First-principles data

Calculations on an O atom (bonded to 2 In and 1 Ga; 2.02 Å from the defect) at an O vacancy (charge +2; the missing O was bonded to 1 In, 1 Ga and 1 Zn; nearest metals In at 2.2 Å, Zn at 2.2 Å, Ga at 2.8 Å, Zn at 3.1 Å and In at 3.5 Å) in reduced-density amorphous InGaZnO$_4$ (ρ = 5.24 g cm⁻³) with r2SCAN (remark: not checked against measurements; a learned potential made the glass; includes a lasting rearrangement of the glass; without the cell's charged background, about 0.2 eV higher per unit of positive charge; with the core hole its sign may differ) yield an initial-state O 1s core-level binding energy shift relative to the O average in the defect-free film of 0.12 eV and an initial-state contribution to the O 1s binding energy shift, referenced to the same atom with no defect present of 0.20 eV.